crystal & system & method & remark & result \\
\hline
La-doped monoclinic ZrO2 (P21/c) with La on 6.25% of cation sites and charge-compensating vacancies on 1.56% of O sites & epitaxial constraint: polar phase (001), biaxial strain -3%, orientation of lowest energy for this phase, 1 SQS, Zr30La2O63 & PBEsol & not checked against measurements & pseudocubic short-axis length 4.924 Å; pseudocubic lattice parameter b_pc, with a_pc ≤ b_pc ≤ c_pc 5.126 Å; longest pseudocubic axis 5.419 Å \\
HfOF2 in amorphous form & reaction Hf* + 4 F* + SiBr4(g) → Hf vacancy + HfF3Br(g) + SiFBr3(g) at a top Hf atom (originally bonded to 6 F), 1.39 nm² supercell & rev-vdW-DF2//r2SCAN+rVV10 & r2SCAN+rVV10 missed its lab check on which materials etch; one site of one small amorphous model & overall reaction energy per atom removed 1.99 eV \\
Si(100)-(2×1), with one H on each dimer atom & recoil ejection of SiH from the surface, kick 25° from the outward normal at a random open azimuth to the group SiH as a whole, which has 3 Si-Si bonds to the surface and whose Si lies 1.39 Å below the highest atom, 1.18 nm² cell at 0 K & HSE06 on r2SCAN geometries & the same calculation in r2SCAN missed its lab check on differences between elements' cohesive energies & unrelaxed removal energy of neutral SiH (all atoms fixed) 7.18 eV \\
TiN (100), bare & reaction SiPh(OMe)3 → SiPh(OMe)2* + OMe* (SiPh(OMe)3 = trimethoxy(phenyl)silane), surface cell area 1.16 nm² & rev-vdW-DF2//r2SCAN+rVV10 & r2SCAN+rVV10 missed its lab check on barriers; crowded by its periodic images & reaction barrier from the adsorbed state 1.04 eV; E_TS relative to the separated reactants -0.99 eV \\
amorphous Al2O3 film surface with an areal OH density of 7.2/nm² & reaction OH* + PhCOOH → C7H5O2* + H2O (PhCOOH = benzoic acid), surface cell area 1.11 nm², p = 10 Pa & transition-state theory on HSE06-D3(BJ)//r2SCAN+rVV10 & r2SCAN+rVV10 missed its lab check on sticking probabilities; a lower path may exist; an unconfirmed saddle; includes a surface proton's move; one patch of a glass that a learned potential made; other bonds change too; the slab has a lower form; with estimated vibrations & base-10 logarithm of the per-site net rate in s⁻¹ at 150 °C, assuming no competing reactions 4.4; base-10 logarithm of the per-site net rate in s⁻¹ at 250 °C, assuming no competing reactions 4.3; base-10 logarithm of the per-site net rate in s⁻¹ at 350 °C, assuming no competing reactions 4.3; base-10 logarithm of the per-site net rate in s⁻¹ at 450 °C, assuming no competing reactions 4.2 \\
am-SiO2 with a surface OH concentration of 4.1 per nm² & Si atom (in a molecule with no bond to the surface; bonded to O and 3 C) of intact adsorbed SiMe3(OEt), 0.69 nm⁻² coverage & HSE06 ΔSCF on r2SCAN+rVV10 geometries & not checked against measurements; one small patch, and a learned potential made the glass; the surface is metastable, as it has a lower form & core-level Si 2p3/2 binding-energy shift (relative to Si bonded to O and 3 C in gaseous SiMe3(OEt)) -0.14 eV \\
amorphous In-Ga-Zn oxide (In:Ga:Zn = 2:1:1) & In atom (bonded to 6 O; 3.58 Å from the defect) at interstitial H (charge -1; as H on metal; nearest metals Zn at 1.5 Å, Ga at 2.1 Å, In at 2.6 Å, In at 3.2 Å and Ga at 3.5 Å) & r2SCAN & not checked against measurements; a learned potential made the glass; usually not the lowest form at this charge; without the cell's charged background, about 0.2 eV higher per unit of positive charge; with the core hole its sign may differ & initial-state chemical shift of the In 1s binding energy from its mean in the defect-free film -0.17 eV; initial-state indium 1s core-electron binding energy minus that of the same atom without the defect 0.10 eV \\
polar orthorhombic (Pca21) Hf0.5Zr0.5O2 with Ti on 6.25% of the cation sites & one Hf15Zr15Ti2O64 quasi-random supercell as a single-domain (001) film, equibiaxial strain of +3%, Voigt axes set with 1 on the long axis and 3 on the polarization vector counted from the fluorite structure & LDA & not checked against measurements & e33 -2.48 C/m²; e31 -3.55 C/m²; e32 -2.23 C/m²; e15 -0.76 C/m²; e24 0.52 C/m² \\
bare Cu(111) surface & reaction [CH3O3S]* + Ru(EtCp)2 → EtCp* + [CH3O3S]Ru(EtCp) (Ru(EtCp)2 = bis(ethylcyclopentadienyl)ruthenium) at a full inhibitor layer of methanesulfonic acid (bound by MeSO3H → CH3SO3* + ½ H2; 5.4 per nm²), surface cell area 1.48 nm², p = 10 Pa & transition-state theory on optB88-vdW//r2SCAN+rVV10 & not checked against measurements; a higher saddle may lie on the way; a surface atom is drawn up, over an unknown barrier; an inhibitor lifts off the surface, over an unknown barrier; from a constrained structure, not a true saddle; the reference layer relaxed to a lower form; the true top may be higher; with estimated vibrations & base-10 logarithm of the per-site net rate in s⁻¹ at 150 °C, assuming no competing reactions -32.4; base-10 logarithm of the per-site net rate in s⁻¹ at 250 °C, assuming no competing reactions -26.3; base-10 logarithm of the per-site net rate in s⁻¹ at 350 °C, assuming no competing reactions -22.1 \\
isolated In⁰–Hg⁰ atom pair & lowest electronic state found, classical scattering, repulsive part of the potential, vs. center-of-mass energy & scalar-relativistic MP2 & not checked against measurements & momentum transfer cross-section σ_mt at a collision energy of 100 eV 5.85 Å²; momentum transfer cross-section σ_mt at a collision energy of 300 eV 3.86 Å² \\
gaseous CdMe2 & name: dimethylcadmium & binary-encounter-Bethe (BEB) theory on Hartree-Fock orbitals with an ωB97M-V threshold & not checked against measurements; its ionization threshold is unsure & maximum of the total ionization cross section σ_ion(E) for electron collisions 10.5 Å²; electron energy at the ionization cross section maximum 74 eV \\
MgI(OH)⁻(g) → MgI⁻(g) + OH(g) & - & ωB97M-V//ωB97X-D3(BJ) & not checked against measurements & dissociation energy at 0 K 3.54 eV \\
amorphous HfO2 with 6.7 F per nm² & reaction MoF6 → MoF5* + F* (with one of the surface's O pulled off it and onto the Mo in the product's settled form), 1.19 nm² cell, gas at 10 Pa & transition-state theory on optB88-vdW//r2SCAN+rVV10 & r2SCAN+rVV10 missed its lab check on sticking probabilities; includes a rearrangement of the surface; one patch of a glass that a learned potential made; the slab has a lower form & k_B T² d ln k/dT for the reaction from the adsorbed state at 250 °C 0.04 eV; lg(k/s⁻¹) for the reaction starting from the adsorbed state, 250 °C 12.8; log₁₀ of the forward reaction rate per surface site (s⁻¹) at 250 °C, back reaction ignored 4.2 \\
thermal ALD of TiSi2 on Si-terminated C49-TiSi2(021) (axes a < c < b) from TiCl4, then SiH4, then H2 & doses: 10 Pa for 2 s then 100 Pa for 10 s then 100 Pa for 10 s, with 5 s purges & a mean-field microkinetic model on r2SCAN+rVV10//rev-vdW-DF2 (worse than guessing on published processes) & this model missed its lab check; some by-products' volatility is assumed & minimum ALD-window substrate temperature (50–400 °C scanned) 350 °C; highest temperature of the ALD window, scanned from 50 to 400 °C 375 °C \\
reaction MoH2Cp2* + H* → MoHCp2* + H2* on Si-terminated Mo3Si(110) & - & r2SCAN+rVV10//rev-vdW-DF2 & the same calculation in rev-vdW-DF2 missed its lab check & transition-state energy relative to the separately adsorbed reactants 0.27 eV \\
gas-phase dissociative electron attachment e⁻ + iPr-amd → (CH3)2CHNC(CH3)N⁻ + iPr & parent molecule: the neutral radical of the N,N'-diisopropylacetamidinato ligand & ωB97M-V//ωB97X-D3(BJ) & not checked against measurements & thermochemical onset at 0 K 1.27 eV \\